Formula & Symmetry & System & Method & Remark & Result \\
\hline
AuZn & P21/m & - & r2SCAN & - & avg. 1NN shell distance (Zn site) 2.747 Å \\
RuPd3Pt2Si3 & Amm2 & - & HSE06 & - & compression modulus 209 GPa \\
RuNi3 & Pm-3m & - & r2SCAN & - & DOS within ~0.2 eV of EF 1.691 states/eV per atom; G_VRH 102.0 GPa; Hill-averaged Young's modulus 269.7 GPa; elastic stiffness coefficient c11 333.1 GPa; elastic stiffness coefficient c12 212.6 GPa; elastic stiffness coefficient c44 145.1 GPa \\
V3NbFe2 & P4/mmm & - & LDA & - & DOS within ~0.2 eV of EF 1.364 states/eV per atom; spin polarisation near the Fermi level 25.81 %; maximum local spin moment 0.625 Bohr magnetons \\
Cr2Pd3Pt5 & Pm & ferromagnetic & r2SCAN & - & magnetization M 0.6 μB/atom \\
RbCdInI4Br2 & C2 & +1.5% biaxial strain in the (001) plane, other dimensions held & GLLB-SC & - & calculated electronic band gap 3.6 eV \\
vacancy-ordered double perovskite Rb2SeBr6 & - & at p = 2 GPa & mTASK & - & me* 0.43 m_0 \\
MoMnGaC & P-3m1 & - & HISS & - & calculated electronic band gap 0.0 eV \\
C4H6N2S2Sn & Pmmn & - & HSE06+D3 & - & calculated electronic band gap 5.1 eV \\
IF5 & Cmc21 & - & OFR2 & doubtful & hole effective mass (harmonic mean over directions) 2.140 m_0 \\
HfSn2SSe5 & P3m1 & - & HSE06+D3 & - & me* 0.40 m_0 \\
Bi & Pnma & started as P21/m & RPA@r2SCAN & doubtful: it includes the strain energy of another functional's geometry & ΔE (vs. Pnma phase) 0.25 meV atom⁻¹ \\
Hf3NbCN3 & Amm2 & (001) in-plane biaxial strain of -1% & r2SCAN & - & mean atomic volume 11 Å3/atom \\
MoAg2 & Cmcm & - & r2SCAN & - & theoretical density 10.30 g cm⁻³; average nearest-neighbor distance ⟨dNN⟩ 2.696 Å; lattice constant a 8.624 Å; lattice parameter b 5.176 Å; c 4.501 Å; mean bond length between the Ag site and its 12 nearest neighbours 2.884 Å \\
Ag5Cu & P4/mmm & - & PBEsol & - & lattice constant a 2.850 Å; c 11.64 Å; theoretical density 10.58 g cm⁻³; average nearest-neighbor distance ⟨dNN⟩ 2.756 Å \\
FeRh2In & P4/mmm & - & PBEsol & - & calculated electronic band gap 0.0 eV \\
Cu4Hg2SnGeTe8 & Amm2 & - & MACE-MPA-0 (machine-learned potential) & - & G_VRH 15.82 GPa; Hill-averaged Young's modulus 42.11 GPa; polycrystalline Poisson's ratio ν (Hill average) 0.331; polycrystalline longitudinal sound velocity 3.146 km/s; S-wave velocity of the polycrystalline material 1.581 km/s; elastic-constant Debye temperature TD 168.7 K \\
In4NAs3 & P3m1 & - & r2SCAN+rVV10 & - & mean atomic volume 25 Å3/atom \\
Li10SiP2Se12 & P42mc & - & r2SCAN & - & me* 0.48 m_0 \\
CuTi4Al5 & P4/mmm & under +1.5% shear between [001] and [110] & HSE06 & - & DOS within ~0.2 eV of EF 0.484 states/eV per atom; strain energy 1.325 meV atom⁻¹; τ 1.834 GPa \\
C2H6Br5SeTa & Cmc21 & (100) in-plane biaxial strain of -0.8% & HSE06+D3(BJ) & - & calculated Eg^dir 2.882 eV; hole effective mass (harmonic mean over directions) 1.799 m_0; strain energy 0.213 meV atom⁻¹; avg. in-plane stress (+ = tension) -0.211 GPa \\
VTe & Cmcm & under uniaxial strain of -1.2% in the [100] direction & r2SCAN & - & maximum local spin moment 2.296 Bohr magnetons \\
SiNH6F & R3m & at 2 GPa & HSE06+BSE & - & electron–hole binding energy of the lowest direct excitonic state 1.073 eV; R at 589 nm 6.470 %; real part of the complex refractive index at 589 nm 1.682 \\
Pd9NiAg2 & P4/mmm & (001) in-plane biaxial strain of -1% & EAM (force field) & - & strain energy 1.293 meV atom⁻¹; avg. in-plane stress (+ = tension) -1.448 GPa \\